{"formula": "Ca4PtAgAu2", "sg": "R-3m, No. 166", "xc": "r2SCAN", "plasma frequency [eV]": 5.40, "rms Fermi velocity [×10⁵ m/s]": 6.28, "resistivity times mean free path [×10⁻¹⁶ Ω m²]": 11.7, "lowest plasma frequency [eV]": 5.33, "highest plasma frequency [eV]": 5.44, "resistivity times mean free path along best axis [×10⁻¹⁶ Ω m²]": 11.6}
{"formula": "Y2Al3", "sg": "Fdd2, No. 43", "xc": "r2SCAN", "plasma frequency [eV]": 2.67, "rms Fermi velocity [×10⁵ m/s]": 2.93, "resistivity times mean free path [×10⁻¹⁶ Ω m²]": 21.9, "lowest plasma frequency [eV]": 1.99, "highest plasma frequency [eV]": 3.06, "resistivity times mean free path along best axis [×10⁻¹⁶ Ω m²]": 17.4}
{"formula": "C9H13EuN4O9", "sg": "P-1, No. 2", "xc": "r²SCAN+rVV10", "plasma frequency [eV]": 0.30, "rms Fermi velocity [×10⁵ m/s]": 0.46, "resistivity times mean free path [×10⁻¹⁶ Ω m²]": 369, "lowest plasma frequency [eV]": 0.06, "highest plasma frequency [eV]": 0.52, "resistivity times mean free path along best axis [×10⁻¹⁶ Ω m²]": 149}
{"formula": "Ca2IrPdSn4", "sg": "Amm2, No. 38", "xc": "r2SCAN", "plasma frequency [eV]": 4.19, "rms Fermi velocity [×10⁵ m/s]": 6.46, "resistivity times mean free path [×10⁻¹⁶ Ω m²]": 19.1, "lowest plasma frequency [eV]": 3.79, "highest plasma frequency [eV]": 4.38, "resistivity times mean free path along best axis [×10⁻¹⁶ Ω m²]": 16.7}
{"formula": "Ca3Au3Ge", "sg": "C2/m, No. 12", "xc": "r2SCAN", "plasma frequency [eV]": 3.18, "rms Fermi velocity [×10⁵ m/s]": 4.70, "resistivity times mean free path [×10⁻¹⁶ Ω m²]": 24.5, "lowest plasma frequency [eV]": 1.83, "highest plasma frequency [eV]": 3.84, "resistivity times mean free path along best axis [×10⁻¹⁶ Ω m²]": 16.2}
{"formula": "Pd2BiAs", "sg": "R-3m, No. 166", "xc": "r2SCAN", "plasma frequency [eV]": 5.62, "rms Fermi velocity [×10⁵ m/s]": 7.53, "resistivity times mean free path [×10⁻¹⁶ Ω m²]": 12.8, "lowest plasma frequency [eV]": 5.24, "highest plasma frequency [eV]": 5.80, "resistivity times mean free path along best axis [×10⁻¹⁶ Ω m²]": 12.4}
{"formula": "La2CoCu", "sg": "P21/m, No. 11", "xc": "r2SCAN", "plasma frequency [eV]": 2.61, "rms Fermi velocity [×10⁵ m/s]": 3.05, "resistivity times mean free path [×10⁻¹⁶ Ω m²]": 23.9, "lowest plasma frequency [eV]": 2.27, "highest plasma frequency [eV]": 2.88, "resistivity times mean free path along best axis [×10⁻¹⁶ Ω m²]": 19.4}
{"formula": "MgAg4Zn8", "sg": "Pmm2, No. 25", "xc": "r2SCAN", "plasma frequency [eV]": 6.90, "rms Fermi velocity [×10⁵ m/s]": 10.6, "resistivity times mean free path [×10⁻¹⁶ Ω m²]": 11.5, "lowest plasma frequency [eV]": 5.87, "highest plasma frequency [eV]": 7.79, "resistivity times mean free path along best axis [×10⁻¹⁶ Ω m²]": 9.57}
{"formula": "LaIr2SnAs", "sg": "P4/nmm", "xc": "r2SCAN", "plasma frequency [eV]": 3.54, "rms Fermi velocity [×10⁵ m/s]": 5.57, "resistivity times mean free path [×10⁻¹⁶ Ω m²]": 22.7, "lowest plasma frequency [eV]": 2.52, "highest plasma frequency [eV]": 3.96, "resistivity times mean free path along best axis [×10⁻¹⁶ Ω m²]": 18.2}
{"formula": "Rh3GeB", "sg": "P4/mbm, No. 127", "xc": "r2SCAN", "plasma frequency [eV]": 1.50, "rms Fermi velocity [×10⁵ m/s]": 2.60, "resistivity times mean free path [×10⁻¹⁶ Ω m²]": 60.4, "lowest plasma frequency [eV]": 1.18, "highest plasma frequency [eV]": 1.64, "resistivity times mean free path along best axis [×10⁻¹⁶ Ω m²]": 51.7}
{"formula": "SrAuSbSe3", "sg": "P21/m, No. 11", "xc": "r²SCAN+rVV10", "plasma frequency [eV]": 1.43, "rms Fermi velocity [×10⁵ m/s]": 5.60, "resistivity times mean free path [×10⁻¹⁶ Ω m²]": 136, "lowest plasma frequency [eV]": 0.16, "highest plasma frequency [eV]": 2.01, "resistivity times mean free path along best axis [×10⁻¹⁶ Ω m²]": 69.1}
{"formula": "Ba2AgZnN", "sg": "P21/m, No. 11", "xc": "r²SCAN+rVV10", "plasma frequency [eV]": 2.46, "rms Fermi velocity [×10⁵ m/s]": 3.39, "resistivity times mean free path [×10⁻¹⁶ Ω m²]": 31.0, "lowest plasma frequency [eV]": 1.48, "highest plasma frequency [eV]": 3.05, "resistivity times mean free path along best axis [×10⁻¹⁶ Ω m²]": 24.4}
{"formula": "Sc4RhAg3", "sg": "P4/mmm, No. 123", "xc": "r2SCAN", "plasma frequency [eV]": 5.25, "rms Fermi velocity [×10⁵ m/s]": 5.30, "resistivity times mean free path [×10⁻¹⁶ Ω m²]": 10.0, "lowest plasma frequency [eV]": 5.18, "highest plasma frequency [eV]": 5.28, "resistivity times mean free path along best axis [×10⁻¹⁶ Ω m²]": 9.74}
{"formula": "La2PdAg", "sg": "P21/m, No. 11", "xc": "r2SCAN", "plasma frequency [eV]": 3.78, "rms Fermi velocity [×10⁵ m/s]": 4.02, "resistivity times mean free path [×10⁻¹⁶ Ω m²]": 14.9, "lowest plasma frequency [eV]": 3.48, "highest plasma frequency [eV]": 4.12, "resistivity times mean free path along best axis [×10⁻¹⁶ Ω m²]": 12.5}
{"formula": "Ba2MgAg4In3", "sg": "P-4m2", "xc": "r2SCAN", "plasma frequency [eV]": 4.03, "rms Fermi velocity [×10⁵ m/s]": 4.86, "resistivity times mean free path [×10⁻¹⁶ Ω m²]": 15.9, "lowest plasma frequency [eV]": 3.73, "highest plasma frequency [eV]": 4.17, "resistivity times mean free path along best axis [×10⁻¹⁶ Ω m²]": 14.1}
{"formula": "Ca2Co2As2N", "sg": "C2/m", "xc": "r2SCAN", "plasma frequency [eV]": 1.77, "rms Fermi velocity [×10⁵ m/s]": 2.29, "resistivity times mean free path [×10⁻¹⁶ Ω m²]": 38.8, "lowest plasma frequency [eV]": 1.49, "highest plasma frequency [eV]": 2.15, "resistivity times mean free path along best axis [×10⁻¹⁶ Ω m²]": 26.7}
{"formula": "Ca2Cu3AgAs4", "sg": "P-4m2, No. 115", "xc": "r2SCAN", "plasma frequency [eV]": 4.26, "rms Fermi velocity [×10⁵ m/s]": 6.29, "resistivity times mean free path [×10⁻¹⁶ Ω m²]": 19.2, "lowest plasma frequency [eV]": 2.22, "highest plasma frequency [eV]": 4.97, "resistivity times mean free path along best axis [×10⁻¹⁶ Ω m²]": 14.4}
{"formula": "Cr5Rh6Cu", "sg": "Immm, No. 71", "xc": "r2SCAN", "plasma frequency [eV]": 3.25, "rms Fermi velocity [×10⁵ m/s]": 2.50, "resistivity times mean free path [×10⁻¹⁶ Ω m²]": 13.1, "lowest plasma frequency [eV]": 2.95, "highest plasma frequency [eV]": 3.46, "resistivity times mean free path along best axis [×10⁻¹⁶ Ω m²]": 11.8}
{"formula": "NbPd8Zn2", "sg": "C2/m, No. 12", "xc": "r2SCAN", "plasma frequency [eV]": 3.24, "rms Fermi velocity [×10⁵ m/s]": 3.21, "resistivity times mean free path [×10⁻¹⁶ Ω m²]": 17.5, "lowest plasma frequency [eV]": 2.73, "highest plasma frequency [eV]": 3.63, "resistivity times mean free path along best axis [×10⁻¹⁶ Ω m²]": 14.8}
{"formula": "ordered LaPd2Ga0.5Al0.5", "sg": "P-3m1, No. 164", "xc": "r2SCAN", "plasma frequency [eV]": 4.78, "rms Fermi velocity [×10⁵ m/s]": 6.08, "resistivity times mean free path [×10⁻¹⁶ Ω m²]": 13.8, "lowest plasma frequency [eV]": 3.40, "highest plasma frequency [eV]": 5.35, "resistivity times mean free path along best axis [×10⁻¹⁶ Ω m²]": 11.6}
{"formula": "PbTe3", "sg": "I4/mmm, No. 139", "xc": "r²SCAN+rVV10", "plasma frequency [eV]": 7.67, "rms Fermi velocity [×10⁵ m/s]": 13.9, "resistivity times mean free path [×10⁻¹⁶ Ω m²]": 11.9, "lowest plasma frequency [eV]": 7.40, "highest plasma frequency [eV]": 8.19, "resistivity times mean free path along best axis [×10⁻¹⁶ Ω m²]": 9.58}
{"formula": "Zr2AuAl2", "sg": "C2/m", "xc": "r2SCAN", "plasma frequency [eV]": 3.03, "rms Fermi velocity [×10⁵ m/s]": 4.10, "resistivity times mean free path [×10⁻¹⁶ Ω m²]": 22.7, "lowest plasma frequency [eV]": 2.75, "highest plasma frequency [eV]": 3.50, "resistivity times mean free path along best axis [×10⁻¹⁶ Ω m²]": 17.3}
{"formula": "ordered Hf0.5Ti0.5Rh", "sg": "P4/mmm, No. 123", "xc": "r2SCAN", "plasma frequency [eV]": 4.68, "rms Fermi velocity [×10⁵ m/s]": 3.85, "resistivity times mean free path [×10⁻¹⁶ Ω m²]": 9.75, "lowest plasma frequency [eV]": 4.50, "highest plasma frequency [eV]": 5.03, "resistivity times mean free path along best axis [×10⁻¹⁶ Ω m²]": 7.79}
{"formula": "CaMg3In9", "sg": "C2/m", "xc": "r2SCAN", "plasma frequency [eV]": 5.89, "rms Fermi velocity [×10⁵ m/s]": 9.15, "resistivity times mean free path [×10⁻¹⁶ Ω m²]": 13.7, "lowest plasma frequency [eV]": 5.56, "highest plasma frequency [eV]": 6.33, "resistivity times mean free path along best axis [×10⁻¹⁶ Ω m²]": 12.2}